Simulation summary

Formula; Case; Functional; Remark; Core-level O 1s binding energy (from the vacuum level of the adsorbate-free surface, calibrated to one measured line) [eV]; Core-level O 1s binding-energy shift (relative to the substrate's own line) [eV]
amorphous SiO2 with 4.1 Si-CH3 per nm²; "O atom (in a molecule with no bond to the surface; bonded to C and Si; one of 4 alike) of intact adsorbed Si(OEt)4, coverage 0.69 per nm²"; PBEsol ΔSCF on r2SCAN+rVV10 geometries; "its lab check passed, but had no case like this; one small patch, and a learned potential made the glass"; 536.81; -0.49